Simulation summary

Ta3TiN6 (No. 187) was studied in r²SCAN, where its ΔHf equals -1.2 eV per atom. TcBaSiO5 (No. 58) was studied in r²SCAN, where its ΔHf equals -2.6 eV per atom.